Cu3AgZn2Si2S8 (C2)
functional: HSE06
theoretical band gap: 2.46 eV

FeIr4Al3 (P4/mmm)
functional: r2SCAN
bulk modulus: 252 GPa

WInO4 (P-3m1), (10-10) biaxial strain, ε = -2%
functional: r2SCANh
theoretical band gap: 4.79 eV

Li2Ta2SeTe3 (P3m1)
functional: PET-OMat-S+D3(BJ) (machine-learned potential)
volume: 20.3 Å³ per atom

Sr2AlTaO6 (P4/mmm), P4/mmm ordering, 33% unlike pairs
functional: HSE06
volume: 12.0 Å³ per atom

Sc2MnZrO6 (R3)
functional: HSE06
theoretical band gap: 4.29 eV

PdSn3 (Cmce)
functional: mBEEF
density of states within about 0.4 eV of the Fermi level: 0.364 states/eV per atom

Nb4RuCo4Ni (P4/mmm)
functional: LDA
remark: doubtful
magnetic moment: 0.14 μB per atom

Li2HgSiS2Se2 (C2)
functional: PBE0
theoretical band gap: 3.83 eV

Ag2InAlSSe3 (P1)
functional: PBEsol
volume: 24.7 Å³ per atom

NaGaCl3Br (Cm), -3.6% axial strain along [010] at fixed cross-section
functional: PBEsol
electron effective mass: 0.62 electron masses

Ti5WRu4 (P4/mmm), at 8 GPa
functional: PBEsol
density of states within about 0.2 eV of the Fermi level: 0.465 states/eV per atom

La3Cu4Ga4 (I-43m)
functional: PET-OMat-S (machine-learned potential)
remark: without LO-TO splitting
highest zone-center phonon: 255 cm⁻¹

CH4N2O (P2_12_12), at 0.5 GPa
functional: vdW-DF3-opt2
electron effective mass: 1.12 electron masses

In2AlN2Sb (P-3m1)
functional: SCAN
density of states within about 0.2 eV of the Fermi level: 0.160 states/eV per atom

NbMoSe4 (P-3m1), -3% uniaxial strain along [11-20]
functional: rev-vdW-DF2
theoretical band gap: 0.00 eV